First-principles data

Crystal & Space group & Case & Method & Result \\
\hline
AlPt$_{6}$Mg$_{5}$ & Immm & - & GGA-PBEsol & lowest zone-center optical phonon frequency (negative if imaginary) 82.04 cm-1 \\
FrAuI2Cl & I4/mmm & (100) surface, 8.1 Å film & HISS & ionization energy 6.85 eV \\